Calculated properties

## Ir2B3 (space group P6_3/mmc), (10-10) facet, slab thickness = 8.0 Å
vdW-DF2 results
density of states within about 0.2 eV of the Fermi energy: 0.246 states/eV per atom

## PdAu2Zn6 (space group C2/m), (100) facet, slab thickness = 16.7 Å
DFT-LDA results
density of states within about 0.2 eV of the Fermi energy: 0.297 states/eV per atom

## ScPdAuAg (space group I-4m2)
v2-sregTM results
density of states within about 0.2 eV of the Fermi energy: 0.410 states/eV per atom
mean magnitude of the group velocity on the Fermi surface: 4.927 10⁵ m/s

## LaRuIrB2 (space group I-4m2)
hybrid DFT (HSE06) results
density of states within about 0.2 eV of the Fermi energy: 0.181 states/eV per atom

## CoSn4 (space group Ccce), (110) surface, 8.2 Å film
DFT-LDA results
density of states within about 0.2 eV of the Fermi energy: 0.643 states/eV per atom

## TiTaGe (space group I4/mmm)
DFT (r2SCAN) results
density of states within about 0.2 eV of the Fermi energy: 0.519 states/eV per atom

## CuGePSe (space group R3m), (11-20) facet, slab thickness = 5.8 Å
r2SCAN+SOC results
density of states within about 0.2 eV of the Fermi energy: 0.484 states/eV per atom

## NiAl2 (space group I4/mmm), (100) facet, slab thickness = 8.0 Å
mBEEF results
density of states within about 0.2 eV of the Fermi energy: 0.587 states/eV per atom

## Ti4MoBi (space group C2/m), (110) facet, slab thickness = 12.9 Å
r2SCAN+SOC results
density of states within about 0.2 eV of the Fermi energy: 0.810 states/eV per atom

## Cu8As (space group I4/mmm)
DFT (r2SCAN) results
density of states within about 0.2 eV of the Fermi energy: 0.308 states/eV per atom

## Ca2Ni (space group Pnma), (010) facet, slab thickness = 3.9 Å
DFT (PBEsol) results
density of states within about 0.2 eV of the Fermi energy: 0.803 states/eV per atom

## BaMgAuAg (space group R3m), (11-20) surface, 7.1 Å film
r2SCAN+SOC results
remark: doubtful
density of states within about 0.2 eV of the Fermi energy: 0.505 states/eV per atom